Simulation summary

MgSn₂O₃ (Pmn2₁)
functional: GGA-PBEsol
orientationally averaged effective hole mass (harmonic average): 0.458 m_e
median optical transition energy E_med: 3.412 eV

Br (Cmce), at 4 GPa
functional: rVV10
orientationally averaged effective hole mass (harmonic average): 0.286 m_e

LiH₃O₂ (C2/m), under biaxial strain of +1.5% in the (001) plane, other dimensions fixed
functional: rev-vdW-DF2
remark: doubtful
orientationally averaged effective hole mass (harmonic average): 3.736 m_e

ZnHgCd₂Te₄ (Cm), shear strain of +1.5% between the [001] and [010] directions
functional: r2SCAN meta-GGA
orientationally averaged effective hole mass (harmonic average): 0.159 m_e
energy relative to the unstrained structure: 0.424 meV per atom
σ_shear: 0.270 GPa

Cu₂K₂STe (Amm2), in the Rb₂Cu₂STe lattice
functional: MGGAC
remark: doubtful
orientationally averaged effective hole mass (harmonic average): 0.718 m_e

C₄H₄N₆O₅ (P2₁/c)
functional: rVV10
remark: doubtful
orientationally averaged effective hole mass (harmonic average): 4.773 m_e

PbSr4O5 (C2/m)
functional: PBEsol+D3
remark: doubtful
orientationally averaged effective hole mass (harmonic average): 3.590 m_e

C₁₆H₄Cl₄N₄ (P1̄), biaxial ε∥ = +0.5%, (001) plane
functional: r²SCAN+D3(BJ)
remark: doubtful
orientationally averaged effective hole mass (harmonic average): 1.546 m_e

Mg2Hg3ZnS6 (P3m1)
functional: GGA-PBEsol
orientationally averaged effective hole mass (harmonic average): 0.267 m_e
VRH shear modulus G: 17.47 GPa
Hill-averaged Young's modulus: 47.83 GPa
elastic stiffness constant C11: 84.16 GPa
elastic stiffness constant C12: 51.21 GPa

Mg2HgZnS4 (I-42m), +0.75% shear strain between [100] and [001]
functional: GLLB-SC
orientationally averaged effective hole mass (harmonic average): 0.551 m_e

WIn₆O₁₂ (R3̄)
functional: mBJ
orientationally averaged effective hole mass (harmonic average): 2.551 m_e

CdI₃ (C2)
functional: rev-vdW-DF2
orientationally averaged effective hole mass (harmonic average): 1.451 m_e
median optical transition energy E_med: 4.481 eV

Zn₄CdSe₃Te₂ (Cm)
functional: AM05
remark: doubtful
orientationally averaged effective hole mass (harmonic average): 0.232 m_e

CO2 (P42/mnm), at 1 GPa
functional: r2SCAN meta-GGA
remark: doubtful
orientationally averaged effective hole mass (harmonic average): 2.566 m_e

Rb₃SbSeTe₃ (R3m)
functional: GGA-PBEsol
orientationally averaged effective hole mass (harmonic average): 1.004 m_e
elastic stiffness constant C11: 15.35 GPa
elastic stiffness constant C12: 8.75 GPa
elastic stiffness constant C13: 8.36 GPa
elastic stiffness constant C33: 20.45 GPa

Ga₂AlN₃ (Cmc2₁), uniaxial strain ∥ [001]: -3%
functional: GGA-PBEsol
orientationally averaged effective hole mass (harmonic average): 0.537 m_e
energy relative to the unstrained structure: 10.83 meV per atom
uniaxial stress σ (positive in tension): -10.13 GPa

Pb₂CaTe₃ (C2/c)
functional: r2SCAN meta-GGA
remark: doubtful
orientationally averaged effective hole mass (harmonic average): 0.225 m_e

Ge₅Si₂ (R3m), at 3 GPa
functional: r2SCAN meta-GGA
orientationally averaged effective hole mass (harmonic average): 0.121 m_e

AgLuS₂ (I4₁md)
functional: r2SCAN meta-GGA
orientationally averaged effective hole mass (harmonic average): 0.560 m_e
VRH shear modulus G: 28.92 GPa
Hill-averaged Young's modulus: 76.75 GPa
elastic stiffness constant C11: 158.8 GPa
elastic stiffness constant C12: 57.75 GPa

C₄H₁₂Br₆O₄Ta₂ (P1̄), at 0.5 GPa
functional: r²SCAN+D3(BJ)
remark: doubtful
orientationally averaged effective hole mass (harmonic average): 4.546 m_e

Cu₂SrO₂ (I4₁/amd), uniaxial strain ∥ [110]: +2.25%
functional: DFT-LDA
orientationally averaged effective hole mass (harmonic average): 0.764 m_e

SbCl₅ (P6₃/mmc), at 1 GPa
functional: rev-vdW-DF2
orientationally averaged effective hole mass (harmonic average): 3.310 m_e

pyrite-type MgTe₂
functional: PBEsol+SOC
remark: doubtful
orientationally averaged effective hole mass (harmonic average): 0.501 m_e

CdLiKS₂ (C2/m)
functional: r2SCAN meta-GGA
orientationally averaged effective hole mass (harmonic average): 0.862 m_e